DFT results

compound  symmetry  case  theory  remark  result
trigonal Hf2Ta2CN3  P-3m1  -  HSE06  -  D(E) averaged from about 0.2 eV below to about 0.2 eV above EF 0.250 states/eV per atom
TlTaF6  R-3m  (11-20) surface, 7.8 Å film  HSE06  -  computed energy gap 6.44 eV
Sr7Ca3  P-1  (001) surface, 10.2 Å film  optB88-vdW  -  work function Φ 2.66 eV
orthorhombic BaCaRu2O6  Pmn2_1  -  r2SCAN  doubtful: it includes the strain energy of another functional's geometry  ΔE_mix vs. Pnma CaRuO3 and Pnma BaRuO3 77.18 meV/atom
orthorhombic TiV3N2  Imma  -  r2SCAN  doubtful: the cell and its end members may not have kept one structure  ΔE_mix vs. P42/mnm Ti2N and P42/mnm V2N 9.536 meV/atom
orthorhombic SrTe2  Pnma  neutral tellurium vacancy (8-fold site), in the strontium-rich limit, using a cell of 24 atoms  LDA  doubtful: it includes the strain energy of another functional's geometry  formation energy -0.55 eV
cubic Laves phase lanthanum dialuminide  -  tin substitutional on aluminum, 1 out of 32  PBEsol  -  D(E) averaged from about 0.4 eV below to about 0.4 eV above EF 0.579 states/eV per atom
monoclinic LaYFe2CSi2  Cm  -  PET-OMat-S (machine-learned potential)  -  modulus of rigidity (Hill average) 61.04 GPa; Young's modulus (Voigt–Reuss–Hill average) 153.1 GPa; ω_max(Γ) of the simulation cell 822.1 1/cm; ΔE_mix vs. C2/m Y2Fe2CSi2 and C2/m La2Fe2CSi2 22.10 meV/atom; VRH Poisson's ratio 0.254; polycrystalline longitudinal sound velocity 5.619 km/s
In5Ga2As2Sb5  R3m  neutral In vacancy (site 4 of 5), 42-atom cell, from the pure elements  TM  doubtful: it includes the strain energy of another functional's geometry  formation energy 2.01 eV
tetragonal Ta5W4Pt  P4/mmm  (1 1 0) facet, 4.6 Å thick layer  r2SCAN  -  D(E) averaged from about 0.2 eV below to about 0.2 eV above EF 1.065 states/eV per atom
Mo2AlC  R3m  (11-20) surface, 7.5 Å film  r2SCAN  -  D(E) averaged from about 0.2 eV below to about 0.2 eV above EF 0.671 states/eV per atom
monoclinic K5AuCl4  C2/m  -  PET-OMat-S (machine-learned potential)  -  volume 33.9 Å³ per atom
CaPS3  -  germanium substitutional on phosphorus in a sheet, 1 out of 6  r2SCAN  doubtful: the cell's symmetry or starting geometry may have kept it from a lower structure  largest atomic spin magnetic moment 0.111 μ_B
orthorhombic AgRhSnS4  Imma  -  r2SCAN  -  a 7.309 Å; lattice parameter b 7.469 Å; cell length c 10.41 Å
tetragonal NbRu3Al2  P4/mmm  neutral aluminum vacancy, 24 atoms per supercell  HSE06  -  D(E) averaged from about 0.4 eV below to about 0.4 eV above EF 0.391 states/eV per atom
MnAg3Se4  I-42m  -  MACE-MPA-0 (machine-learned potential)  without LO-TO splitting  highest Γ-point phonon frequency 267 1/cm